formula & symmetry & system & functional & result & observed \\
\hline
AgGaS2 & R3m & - & HSEsol & onset energy of strong light absorption (abs. coeff. 10/μm) 3.060 eV; reflectance at 589 nm 26.20 %; refractive index at 589 nm 3.095; absorption index k at 589 nm 0.074; refractive index at 193 nm 2.298; absorption index k at 193 nm 1.598 & AgGaS2 (chalcopyrite, I-42d): refractive index 2.4 \\
high-pressure clinoenstatite (MgSiO$_3$) & - & - & DFT-HSE06 & onset energy of strong light absorption (abs. coeff. 10/μm) 8.096 eV; reflectance at 589 nm 5.578 %; refractive index at 589 nm 1.618; absorption index k at 589 nm 0.000; refractive index at 193 nm 1.765; absorption index k at 193 nm 0.000 & MgSiO3 (clinoenstatite): refractive index 1.654 (at 589 nm, single listed index) \\
Bi$_2$SrO$_6$ & P$\bar{3}$1m & ε = +3% along [11$\bar{2}$0], all other strain components zero & GW (G0W0 from r²SCAN) & onset energy of strong light absorption (abs. coeff. 10/μm) 3.435 eV; reflectance at 589 nm 12.45 %; refractive index at 589 nm 2.090; absorption index k at 589 nm 0.000; refractive index at 193 nm 1.988; absorption index k at 193 nm 0.615 & - \\
RhLiRb$_2$F$_6$ & Fm$\bar{3}$m & - & DFT-HSE06 & onset energy of strong light absorption (abs. coeff. 10/μm) 7.420 eV; reflectance at 589 nm 4.581 %; refractive index at 589 nm 1.545; absorption index k at 589 nm 0.000; refractive index at 193 nm 1.756; absorption index k at 193 nm 0.000 & - \\
NpCl$_3$ & P6$_3$/m & uniaxial [0001] strain of +1.5% & DFT-HSE06 & onset energy of strong light absorption (abs. coeff. 10/μm) 3.317 eV; reflectance at 589 nm 15.20 %; refractive index at 589 nm 2.278; absorption index k at 589 nm 0.000; refractive index at 193 nm 2.271; absorption index k at 193 nm 0.312 & - \\
YLuCd2P2O2 & P2/m & - & BEEF-vdW & onset energy of strong light absorption (abs. coeff. 10/μm) 2.611 eV; reflectance at 589 nm 31.43 %; refractive index at 589 nm 3.550; absorption index k at 589 nm 0.079; refractive index at 193 nm 1.297; absorption index k at 193 nm 1.956 & - \\
ZrSeTe & I2$_1$2$_1$2$_1$ & ε = +1% along [010], all other strain components zero & GW (G0W0 from HSE06) & onset energy of strong light absorption (abs. coeff. 10/μm) 2.799 eV; reflectance at 589 nm 21.77 %; refractive index at 589 nm 2.749; absorption index k at 589 nm 0.000; refractive index at 193 nm 1.468; absorption index k at 193 nm 1.494 & - \\
Cd3MgS3Se & Amm2 & - & DFT-HSE06 & onset energy of strong light absorption (abs. coeff. 10/μm) 3.515 eV; reflectance at 589 nm 18.32 %; refractive index at 589 nm 2.496; absorption index k at 589 nm 0.002; refractive index at 193 nm 2.818; absorption index k at 193 nm 1.689 & - \\
BeCu2F4 & I-42m & - & DFT-HSE06 & onset energy of strong light absorption (abs. coeff. 10/μm) 4.581 eV; reflectance at 589 nm 6.500 %; refractive index at 589 nm 1.684; absorption index k at 589 nm 0.000; refractive index at 193 nm 1.609; absorption index k at 193 nm 0.506 & - \\
IrMgCsCl$_6$ & P312 & - & SCAN+rVV10 & onset energy of strong light absorption (abs. coeff. 10/μm) 4.533 eV; reflectance at 589 nm 9.446 %; refractive index at 589 nm 1.887; absorption index k at 589 nm 0.000; refractive index at 193 nm 2.486; absorption index k at 193 nm 0.870 & - \\
V$_2$O$_5$ & Pnma & - & DFT-PBEsol & onset energy of strong light absorption (abs. coeff. 10/μm) 2.427 eV; absorption index k at 589 nm 0.016 & - \\
YLaLi$_2$S$_4$ & I$\bar{4}$m2 & - & DFT-r2SCAN & onset energy of strong light absorption (abs. coeff. 10/μm) 3.298 eV; reflectance at 589 nm 19.06 %; refractive index at 589 nm 2.550; absorption index k at 589 nm 0.000; refractive index at 193 nm 2.266; absorption index k at 193 nm 1.315 & - \\